Simulation summary

HSE06//r2SCAN+rVV10 gives the removal of one surface atom as SiH3(g) on Si(110):H (one H atop each top-layer Si atom) at an added H coverage of 6.4 per nm² (1.25 nm² slab cell) (remark: not checked against measurements; a rebuilt layer, which a real surface needn't reach; an upper bound) a removal energy at the easiest site found, with any ligands taken from the surface of 3.08 eV.
rev-vdW-DF2//r2SCAN+rVV10 predicts that the removal of one surface atom as Cu(g) on bare Cu(110) following nitrogen adsorption, 2.8 × 10¹⁴ cm⁻² N added (0.72 nm² slab cell) (remark: not checked against measurements; an upper bound) has a removal energy at the easiest site found, with any ligands taken from the surface of 4.10 eV.
RPBE//r2SCAN+rVV10 predicts that the removal of one surface atom as AlF3(g) on bare Al(110) following fluorine adsorption, 4.4 × 10¹⁴ cm⁻² F added (0.90 nm² slab cell) (remark: not checked against measurements; a rebuilt layer, which a real surface needn't reach; an upper bound) has a removal energy at the easiest site found, with any ligands taken from the surface of 1.45 eV.
HSE06//r2SCAN+rVV10 predicts that the removal of one surface atom as H2O(g) on restructured clean m-HfO2(001) after adsorption of 11.4 HCl molecules per nm² (1.05 nm² slab cell) (remark: not checked against measurements; a rebuilt layer, which a real surface needn't reach; an upper bound) has a removal energy at the easiest site found, with any ligands taken from the surface of 0.89 eV.
r2SCAN+rVV10 predicts that the removal of one surface atom as SiF3(g) on Si0.5Ge0.5(100)-(2×1) surface with one H on each dimer atom, after F has replaced 6.5 H per nm² (1.23 nm² slab cell) (remark: not checked against measurements; a rebuilt layer, which a real surface needn't reach; an upper bound; one random arrangement of the alloy) has a removal energy at the easiest site found, with any ligands taken from the surface of 2.78 eV.